Calculations on decomposition of adsorbed Mo(C6H6)2 to adsorbed Mo(C6H6) and adsorbed C6H6 on Mo(321) with 10.8 preadsorbed O atoms per nm² (slab cell with a surface area of 1.67 nm²) with harmonic transition-state theory on r2SCAN+rVV10//rev-vdW-DF2 (remark: the same calculation in rev-vdW-DF2 missed its lab check on clean surfaces' barriers; the barrier may be far too high, as the top wasn't joined to the reactant; no saddle, as the path falls straight to the products; may be too fast, as any rise to the separated fragments isn't counted) yield a log10 γ (reaction probability per gas-phase collision with the surface, no blocking by the layer, 300 °C) of -10.3.

With harmonic transition-state theory on RPBE//rev-vdW-DF2, we obtain for the reaction Ru(cymene)(tmm)* → Ru(cyclo[C(C(CH3)2)CHCHC(CH3)CHCH])(tmm)* + H* on Ru(0001) precovered with 1.9 tmm per nm² (1.59 nm² cell, cymene: p-cymene, tmm: trimethylenemethane) (remark: the barrier may be too high, as the path starts above the reactants' lowest state; any barrier to entering the layer is left out; may be too fast, as any rise to the separated fragments isn't counted) a log10 γ (reaction probability per gas-phase collision with the surface, no blocking by the layer, 300 °C) of -37.7.